DFT results

BaPt2Cu3 (space group P6/mmm) by r²SCAN → V/N 17.9 Å3/atom
Ag2SiTe3 (space group Imm2) by LDA → V/N 29.1 Å3/atom
GaAl3Mn3YO12 (space group R-3) by r²SCAN (remark: not the ground state) → V/N 9.4 Å3/atom
Ga2Mn2Si (space group P-3m1) by r2SCAN+rVV10 → V/N 14.3 Å3/atom